Computed values

| crystal | symmetry | case | functional | remark | result |
|---|---|---|---|---|---|
| AlNbC$_2$ | R$\bar{3}$m | (11$\bar{2}$0) facet, film thickness 4.7 Å | HSE | - | density of states within about 0.2 eV of the Fermi level 0.317 states/eV per atom |
| Mg4CdBeS3Te3 | Cm | - | WC | - | energy of formation -0.91 eV/atom |
| HfPd5Al | P4/mmm | - | GGA-PBEsol | doubtful | density of states within about 0.4 eV of the Fermi level 0.211 states/eV per atom |
| ordered Sc$_3$In$_{0.5}$Ga$_{0.5}$ | P4/mmm | Li$_{\mathrm{Ga}}$, 1 out of 4 | r2SCAN+SOC | - | density of states within about 0.4 eV of the Fermi level 1.353 states/eV per atom |
| gamma-MnO$_2$ | C2/m | (001) facet, film thickness 19.6 Å | r²SCAN | not the ground state | ionization energy 7.33 eV |
| C54 TiSi2 | Fddd | V substituting for Si, 1 in 24 | r²SCAN | - | density of states within about 0.4 eV of the Fermi level 0.419 states/eV per atom |
| MgYRh | Pnma | (001) surface, 12.7 Å film | r²SCAN | - | work function 3.12 eV |
| KLa$_2$TaO$_6$ | R3 | - | SOGGA | - | theoretical widest gap near the Fermi level 3.686 eV; theoretical gap between filled and empty levels 3.686 eV |